At the PET-OMAD-S (machine-learned potential) level, GeBi4Te7 (P-3m1, no. 164) (remark: doubtful: it includes the strain energy of another functional's geometry) shows an E_f of -0.20 eV/atom. As measured, it has a formation enthalpy of -231.7 kJ/mol (298 K, EMF). According to DFT (PBEsol), ordered Cd0.5Zn0.5S (P-6m2, no. 187) (started as P-6m2) has an E_f of -0.52 eV/atom. According to DFT (LDA), GeY2S4 (I-4m2) (remark: doubtful: it includes the strain energy of another functional's geometry) has an E_f of -1.62 eV/atom. At the PET-MAD-S 1.6 (machine-learned potential) level, ordered Hf0.5Zr0.5N (P-3m1, no. 164) (P-3m1 order with 12% unlike pairs) shows an E_f of -1.94 eV/atom.